When Zr2TiHfO8 (Immm) (on the lattice of HfTiGe2O8) is calculated with GGA-PBE, the hole mass (harmonic mean over directions) is 1.978 m_e. We ran GGA-PBEsol on InSc3N4 (R-3m) and found that its hole mass (harmonic mean over directions) is 0.387 m_e. When W2Se3Te (Imm2) is calculated with PBE+D3(BJ) (remark: doubtful), the hole mass (harmonic mean over directions) is 0.975 m_e. We ran GFN1-xTB (tight binding) on B3N2P (Cm) (+1.2% uniaxial strain along [010]) and found that its hole mass (harmonic mean over directions) is 0.600 m_e, its energy relative to the unstrained cell is 1.923 meV/atom and its uniaxial stress, positive in tension is 6.466 GPa. We ran revPBE+D3 on Al2BaB2O7 (R32) (+3% biaxial strain in the (0001) plane) (remark: doubtful) and found that its hole mass (harmonic mean over directions) is 4.059 m_e. We ran GGA-PBE on CdPb2As2 (Cmc2_1) and found that its hole mass (harmonic mean over directions) is 0.259 m_e. When ZnCdMg6O8 (Cmmm) is calculated with revPBE+D3 (remark: doubtful), the hole mass (harmonic mean over directions) is 0.740 m_e. We ran GGA-PBEsol on VGaO4 (Cmmm) and found that its hole mass (harmonic mean over directions) is 1.767 m_e. We ran DFT-LDA on Y3ScO6 (R3) (+1% biaxial strain in the (10-10) plane) (remark: doubtful) and found that its hole mass (harmonic mean over directions) is 2.241 m_e. We ran PBE+D3(BJ) on ZnHgS2 (P6_3mc) (+1.5% uniaxial strain along [1-100]) and found that its hole mass (harmonic mean over directions) is 0.227 m_e, its energy relative to the unstrained cell is 0.664 meV/atom and its uniaxial stress, positive in tension is 0.617 GPa. When a 2D form of NbOBrI (+0.75% biaxial strain in its plane) is calculated with GGA-PBEsol (remark: doubtful), the hole mass (harmonic mean over directions) is 2.728 m_e. We ran DFT-LDA on InGaP2 (P-4m2) (on the lattice of InAlP2) and found that its hole mass (harmonic mean over directions) is 0.156 m_e. We ran r2SCAN meta-GGA on Ga5InP3As3 (Cm) (-1.5% biaxial strain in the (001) plane) and found that its hole mass (harmonic mean over directions) is 0.213 m_e, its energy relative to the unstrained cell is 4.797 meV/atom and its mean in-plane stress, positive in tension is -2.308 GPa. When SiCN2H5BrCl2 (Pmm2) (at 2 GPa) is calculated with DFT-LDA, the hole mass (harmonic mean over directions) is 0.157 m_e. When Cu3TaAs2I2 (Cmm2) (-1.5% biaxial strain in the (010) plane) is calculated with GGA-PBEsol, the hole mass (harmonic mean over directions) is 0.410 m_e, the energy relative to the unstrained cell is 2.957 meV/atom and the mean in-plane stress, positive in tension is -1.293 GPa. We ran GGA-PBE on TiHfY2O7 (Cm) (-0.5% biaxial strain in the (100) plane) and found that its hole mass (harmonic mean over directions) is 1.562 m_e. When Al3GaO6 (R3) (+1.5% biaxial strain in the (11-20) plane, other dimensions held) is calculated with GGA-PBEsol (remark: doubtful), the hole mass (harmonic mean over directions) is 1.686 m_e. When Al6GaYO12 (P1) is calculated with GGA-PBE, the hole mass (harmonic mean over directions) is 4.303 m_e. When h-BN (P6_3/mmc) (+2% uniaxial strain along [1-100], other dimensions held) is calculated with vdW-DF-cx (remark: doubtful), the hole mass (harmonic mean over directions) is 0.931 m_e. When SiGe5N8 (Pm) is calculated with GGA-PBEsol (remark: doubtful), the hole mass (harmonic mean over directions) is 6.748 m_e. We ran GGA-PBE on Ti2SrBaO6 (P4/mmm) (remark: doubtful) and found that its hole mass (harmonic mean over directions) is 1.110 m_e. When SiZr2TiO8 (C2/m) is calculated with GGA-PBEsol, the hole mass (harmonic mean over directions) is 1.985 m_e. We ran GGA-PBE on GeSiO4 (Imm2) (at 5 GPa) (remark: doubtful) and found that its hole mass (harmonic mean over directions) is 1.962 m_e. We ran PBE+D3(BJ) on Pd3P2S8 (P-3m1) (-1.5% biaxial strain in the (0001) plane, other dimensions held) and found that its hole mass (harmonic mean over directions) is 1.124 m_e, its energy relative to the unstrained cell is 1.541 meV/atom and its mean in-plane stress, positive in tension is -0.662 GPa. When SnKCsCl6 (P4/nmm) is calculated with DFT-LDA (remark: doubtful), the hole mass (harmonic mean over directions) is 1.573 m_e. When In2GaAl2P5 (R3m) (+0.5% biaxial strain in the (10-10) plane) is calculated with GGA-PBEsol, the hole mass (harmonic mean over directions) is 0.240 m_e, the energy relative to the unstrained cell is 0.513 meV/atom and the mean in-plane stress, positive in tension is 0.737 GPa. We ran GLLB-SC on Ge3Si3N8 (Pm) and found that its hole mass (harmonic mean over directions) is 1.449 m_e. We ran PBE+D3(BJ) on Al8Se7S (P3m1) and found that its hole mass (harmonic mean over directions) is 0.436 m_e. When Ga4InN5 (I-4m2) is calculated with revPBE+D3(BJ), the hole mass (harmonic mean over directions) is 0.288 m_e. When MnCdSeTe (R3m) (+2% uniaxial strain along [0001]) is calculated with PBE+U (remark: not the ground state), the hole mass (harmonic mean over directions) is 0.181 m_e and the largest spin moment on one atom is 4.588 μB. When Hf2Ba2N3H3 (P-4m2) is calculated with GGA-PBE, the hole mass (harmonic mean over directions) is 0.673 m_e. We ran GGA-PBE on a 2D form of GaIn5Te2Se4 (+3% biaxial strain in its plane) and found that its hole mass (harmonic mean over directions) is 2.671 m_e.